Compound & Space group & Case & Theory & Density of states N(E) averaged over approximately E$_F$ ± 0.4 eV [states/eV per atom] \\
\hline
SnGeSi$_4$ & #156 & neutral Si vacancy (site 7 of 8), 36 atoms per supercell & HSEsol & 0.111 \\
Ge10Si5C & P1 & neutral Ge vacancy (site 10 of 10), 32-atom cell & LDA & 0.116 \\
SrIr2Si2 & I4/mmm & neutral Si vacancy, 45-atom cell & r2SCAN-L & 0.326 \\
LaCu2Al3 & P6/mmm & neutral La vacancy, 72-atom cell & GGA-PBEsol & 0.335 \\